Calculated properties

HSE06 ΔSCF on r2SCAN+rVV10 geometries predicts that a surface Ge atom (bonded to O, 2 Si and Ge; 3.0 Å below the adsorbate-free surface's top heavy atom) beside intact adsorbed RuO4 on Si0.5Ge0.5(100), with OH on each dimer's Si and H on its Ge, on alternate sides of the row (coverage 0.82 per nm²) (remark: its lab check passed, but had no case like this; one random arrangement of the alloy; a 3p hole stands in for the 3d one; at best metastable, as a reacted form is lower; a bond of the surface opens) has a core-level Ge 3d5/2 binding energy (from the vacuum level of the adsorbate-free surface, calibrated to one measured line) of 34.44 eV and a core-level Ge 3d5/2 binding-energy shift (relative to the substrate's own line) of 1.02 eV.